DFT results

| Crystal | Space group | System | Method | Remark | Result |
|---|---|---|---|---|---|
| IrCo2Al4 | R-3m | neutral nitrogen at an interstitial site, periodic cell with 28 atoms | optB88-vdW | - | density of states within about 0.4 eV of the Fermi level 0.571 states/eV per atom |
| Ba2Mg3Zn | R-3m | Cd substituting for Mg, 1 in 12 | DFT-HSE06 | doubtful: it includes the strain energy of another functional's geometry | substitution energy -0.38 eV |
| TiAlN2 | I-42d | Zn substituting for Al, 1 in 8 | optB88-vdW | - | density of states within about 0.4 eV of the Fermi level 0.519 states/eV per atom |
| In8PAs7 | Pmm2 | selenium-on-arsenic substitution (site 5 of 5), 1-in-14 replacement | optB88-vdW | doubtful: it includes the strain energy of another functional's geometry | substitution energy -0.22 eV |
| Mg3Ga | P-6m2 | (11-20) surface plane, 9.5 Å thin film | HISS | - | theoretical band gap 0.00 eV |
| RbGaSbH | P3m1 | - | DFT-PBEsol | - | volume 25.6 Å³/atom |
| PtSbSe | Pmn21 | (010) surface, 15.5 Å film | DFT-r2SCAN | - | mean distance to the nearest neighbour 2.560 Å; distance between the film's outermost nuclei 14.99 Å; shortest distance between two atoms 2.419 Å |
| RuRh3 | P63/mmc | (0001) surface plane, 8.6 Å thin film | rev-vdW-DF2 | doubtful: it includes the strain energy of another functional's geometry | surface energy 2.53 J/m2 |